DFT results

| Compound | Functional | Remark | log10 of the forward rate constant in s⁻¹ at 200 °C | log10 of the forward rate constant in s⁻¹ at 300 °C | log10 of the forward rate constant in s⁻¹ at 400 °C | log10 k<sub>b</sub> (s⁻¹ per site, unit coverages) at 300 °C |
|---|---|---|---|---|---|---|
| decomposition of surface-bound CH<sub>3</sub>C(CH<sub>2</sub>)(CH<sub>3</sub>)N to surface-bound CH<sub>3</sub>C(CH<sub>2</sub>)CH<sub>3</sub> and nitrogen adatom on Mo(111) | harmonic transition-state theory on rev-vdW-DF2 | this method missed its lab check on barriers | 9.0 | 9.8 | 10.3 | 3.6 |